Calculated properties

| formula | symmetry | case | method | result |
|---|---|---|---|---|
| RbVCrO6 | Imma | - | PET-OMat-S (machine-learned potential) | lowest optical phonon at the zone centre (negative if imaginary) -487.7 cm⁻¹ |
| ordered Ge0.25Si0.75 | R3m | -3% biaxial strain in the (0001) plane | PBEsol | volume 20.1 Å³/atom |
| Ba2HgAl2O6 | R-3m | - | PBEsol | volume 16.5 Å³/atom |
| Li3CaGaTe4 | P-43m | - | PBEsol | density 4.044 g/cm³; mean distance to the nearest neighbour 2.730 Å; lattice constant a 6.409 Å; mean distance from the Ca site to its 10 nearest neighbours 3.088 Å |
| MoS2 | - | sheet | HSE06 | ionization energy 6.31 eV |
| Mg2CdZnTe4 | P3m1 | P3m1 order with 30% unlike pairs | PBEsol | energy relative to the P3m1 order with 20% unlike pairs 1.137 meV/atom |
| ordered Mg0.4Zn0.6O | Imm2 | -2.25% biaxial strain in the (001) plane | rigid-ion Morse (force field) | volume 11.7 Å³/atom |
| Li3Bi | P63/mmc | - | PBEsol | lowest optical phonon at the zone centre (negative if imaginary) 38.05 cm⁻¹ |